Within HSE06 on r2SCAN geometries, a Ga atom (bonded to 4 O at 1.79 to 1.89 Å) in amorphous mixed oxide of indium, gallium and zinc in the atomic proportions 1:3:2 (pristine structure from quench run 7) (remark: such values missed their lab check; a learned potential made the glass) is found to have a ⁷¹Ga quadrupole coupling constant (C_Q) of -25.9 MHz. Within HSE06 on r2SCAN+rVV10 geometries, the 180° domain wall parallel to (11-20) in Al0.750Sc0.125B0.125N (wurtzite, P6_3mc) (armchair polarity-inversion boundary, single sample of random alloy occupancy over 240 sites) (remark: not checked against measurements) is found to have a domain wall energy of 186 mJ/m² and an average barrier to domain-wall displacement by one step with the wall constrained to stay planar of 172 mJ/m². Within r2SCAN meta-GGA, an O atom (bonded to 2 In and 1 Ga; 2.42 Å from the defect) at interstitial H (charge -1; as H on metal; nearest metals In at 1.9 Å, In at 1.9 Å, Zn at 2.9 Å, Ga at 3.1 Å and Zn at 3.7 Å) in amorphous InGaZnO4 (cooled at 270 K/ps) (remark: not checked against measurements; a learned potential made the glass; usually not the lowest form at this charge; without the cell's charged background, about 0.2 eV higher per unit of positive charge; with the core hole its sign may differ) is found to have an initial-state O 1s core-level shift (CLS) from the mean O binding energy in the defect-free film of -0.52 eV and an initial-state O 1s core-level binding energy shift relative to the same atom in the defect-free structure of -0.38 eV. an adsorbed molybdenum cluster of 3 atoms on clean α-Al2O3(0001) (most stable three-dimensional or standing geometry) was studied in r2SCAN+rVV10, where its shortest Mo-Mo bond length in the cluster equals 2.16 Å, its min. distance to a surface oxygen atom equals 2.06 Å, its Bader net charge on the supported cluster (positive = electron-deficient) equals 0.29 e, its net spin magnetisation of the cluster by Hirshfeld partitioning equals 0.0 Bohr magnetons and its cluster–substrate binding energy excluding the relaxation of the detached cluster (positive = bound) equals 4.77 eV. One HF molecule in amorphous Si44N62H26 (a model of SiN:H at 20 at.% H concentration) (most favorable site in one cell, center to nearest glass atom 2.15 Å before insertion, shortest contact after insertion 1.58 Å for H–N) was studied in r2SCAN on r2SCAN+rVV10 geometries (remark: not checked against measurements; the glass is a bond-switching model; for the intact gas, which may also react with the glass), where its solution energy E_sol (gas-phase reference, negative = bound) equals -0.78 eV. Interstitial H in h-BN [P63/mmc] (at the measured lattice, charge 0, spin 1/2, about C3v symmetry, nucleus: N with 3 B at 1.44 to 1.48 Å, 2.13 Å from the atom with the most spin, mean of 3 alike) was studied in HSE06 hybrid DFT (remark: this charge is never the stable one), where its principal component of A(¹⁴N) with the smallest absolute value equals 6.63 MHz, its intermediate-magnitude principal value of the ¹⁴N hyperfine tensor equals 7.13 MHz, its largest-magnitude principal value of the ¹⁴N hyperfine tensor equals 25.9 MHz and its core-polarization correction to the ¹⁴N Fermi-contact hyperfine coupling equals -6.10 MHz. Within r2SCAN meta-GGA, diffusion of the Al vacancy in bulk NiAl (remark: this method missed its lab check) is found to have a diffusion barrier of 1.99 eV. An S atom (in a molecule with no bond to the surface; bonded to H and C) of intact adsorbed PhSH on amorphous SiO2 surface at a coverage of 4.1 Si-CH3 groups per nm² (adsorption density 0.69 nm⁻²) was studied in HSE06 ΔSCF on r2SCAN+rVV10 geometries (remark: its lab check passed, but had no case like this; one small patch, and a learned potential made the glass), where its sulfur 2p3/2 ionisation energy referred to the adsorbate-free surface's vacuum level after calibration against a single measured line equals 168.33 eV. Within rev-vdW-DF2, AlH(N(CH3)3)/Ru(0001) is found to have a net QTAIM charge on the adsorbate of 1.33 e, an adsorbate-induced work function change, one adsorbate per 1.02 nm² of -2.25 eV and a harmonic ν_max of the adsorbate of 3042 1/cm. Within a mean-field microkinetic model on RPBE//rev-vdW-DF2 (worse than guessing on published processes), thermal ALD of PtSi on Si-terminated PtSi(011) (axes b < a < c) from Pt(CH3)2(cod), then SiCl4, then H2 (doses: 10 Pa for 2 s then 100 Pa for 10 s then 100 Pa for 10 s, with 5 s purges, cod: 1,5-cyclooctadiene) (remark: this model missed its lab check; growth from the precursor alone may be false; the model has no sink for the precursor's carbon, so any that stays limits growth; some by-products' volatility is assumed; no growth of PtSi, with solid C favoured; that may be false, as this functional puts deposition too far uphill) is found to have a net growth per cycle of platinum at a deposition temperature of 400 °C of 0.00 atoms/nm² and a net growth per cycle of silicon at a deposition temperature of 400 °C of 0.00 atoms/nm². a freestanding (100)-oriented antipolar Pbca HfO2 thin film with a thickness of 6 cation layers (orientation given for a 10.0 × 5.2 × 5.0 Å bulk cell, 1×2 slab cell, adsorbate-free) was studied in r2SCAN on r2SCAN+rVV10 geometries (remark: not checked against measurements), where its surface energy per unit area (mean of both faces) equals 2.10 J/m2, its relative energy ΔE referenced to monoclinic P21/c bulk equals 617.5 meV per cation, its ΔE_bulk of the parent phase relative to the m-phase (P21/c) equals 44.1 meV per cation and its absolute vacuum-level difference between the two surfaces equals 0.01 eV. Within harmonic transition-state theory on r2SCAN+rVV10//rev-vdW-DF2, the elementary step BCl2* + * → BCl* + Cl* on Rh(111) (remark: the same calculation in rev-vdW-DF2 missed its lab check on barriers; the slab's lower magnetic state isn't used) is found to have a log10(kf/s⁻¹) at 200 °C of 11.0, a log10(kf/s⁻¹) at 300 °C of 11.4, a log10(kf/s⁻¹) at 400 °C of 11.7 and a log10(k_rev/s⁻¹) at 300 °C, per site at unit coverages of 2.7.